| Crystal | System | Theory | Remark | log10 of the uptake rate ratio of Cu(111) to Al2O3 at 150 °C |
|---|---|---|---|---|
| bare copper(111) versus amorphous Al2O3, OH coverage 7.2 nm⁻² | initial uptake of isopropoxodimethylaluminium after the inhibitor (dimethylamino)trimethylsilane (100 Pa; a full layer wherever it stays), precursor at 10 Pa | transition-state theory on optB88-vdW//r2SCAN+rVV10 (no better than guessing on published processes) | r2SCAN+rVV10 missed its lab check on sticking probabilities; first steps on ideal surfaces, not a film's selectivity; one patch of a glass that a learned potential made; the slab has a lower form; this approach missed its lab check on selectivity | 5.9 |